tetragonal Sr$_2$Ca$_2$Ru$_4$SiGe$_3$ in I4mm by TPSS (remark: doubtful: it includes the strain energy of another functional's geometry) -> ΔH$_{mix}$ relative to SrCaRu$_2$Ge$_2$ (P4mm) and SrCaRu$_2$Si$_2$ (P4mm) -3.347 meV per atom